LAK ΔSCF on r²SCAN geometries gives an In atom (with a share of the trapped electrons; neighbours O at 2.11, 2.21, 2.23 and 2.35 Å; nearest metal Zn at 2.58 Å; 2.5 Å from the defect) at interstitial H (charge -1; as a hydroxyl; nearest metals In at 2.5 Å, In at 2.5 Å, In at 2.7 Å, Zn at 2.8 Å and Zn at 2.8 Å) in a-InGaZnO₄ obtained at a quenching rate of 3 K ps⁻¹ (remark: not checked against measurements; a learned potential made the glass; it may ionize in a larger cell; metals trap two of the electrons, and in HSE06 such forms are almost never as stable as charge +1; includes a lasting rearrangement of the glass; without the cell's charged background, about 0.2 eV higher per unit of positive charge) a core-level In 3d binding-energy shift (relative to its element's mean in the defect-free film) of -0.81 eV.